RPBE//r2SCAN+rVV10 gives the reaction N-W(NtBu)2(NMe2)* + NH3 + NH3 → N-W(NtBu)2(NH2)* + HNMe2 + NH3 (co-reactant's ligand exchange; following N-H* + W(NtBu)2(NMe2)2 → N-W(NtBu)2(NMe2)* + HNMe2; the grafted W is bonded to one NH of the surface) on β-Si₃N₄(0001) slab with 6.0 NH₂ and 6.0 NH surface sites per nm² (1.50 nm² supercell) (remark: r2SCAN+rVV10 missed its lab check on barriers; a higher saddle may lie on the way) an activation energy from the adsorbed state of 2.61 eV, an energy of the activated complex with the isolated reactants taken as zero of 2.56 eV and a reverse barrier from the adsorbed products of 0.88 eV.
HSE06-D3(BJ)//r2SCAN+rVV10 predicts that the ligand transfer F* + BCl3 → Cl* + BFCl2, which hands Cl to the added Al atom (originally bonded to 5 F; already with 1 Cl in place of as many F) on α-AlF₃(011̄2) with one extra AlF₃ formula unit (1.92 nm² surface cell) (remark: r2SCAN+rVV10 missed its lab check on barriers; a higher saddle may lie on the way; the barrier may be largely the molecule's release from another site; the saddle may be that of another motion) has an activation energy from the adsorbed state of 1.45 eV, a relative energy of the transition state, with the separated reactants as zero of 0.42 eV, a reverse barrier from the adsorbed products of 1.09 eV and a maximum energy climb along the path through desorption, from any state to a later one of 1.45 eV.